First-principles data

According to PBEsol, Ca4AsTe2Cl (I4/mmm) has a lowest optical phonon frequency at Γ (imaginary shown as negative) of 42.82 cm⁻¹, a one-third of the trace of the high-frequency dielectric tensor of 6.538 and a static refractive index n(0) averaged over directions of 2.557.
At the MACE-MPA-0 (machine-learned potential) level, ZrHfNbN3 (P3m1) shows a lowest optical phonon frequency at Γ (imaginary shown as negative) of 83.98 cm⁻¹.
At the HSE06 level, RbCaSbCl6 (P312) shows a lowest optical phonon frequency at Γ (imaginary shown as negative) of 34.92 cm⁻¹.
At the LDA level, AuNi3 (Pm-3m) shows a lowest optical phonon frequency at Γ (imaginary shown as negative) of 144.7 cm⁻¹.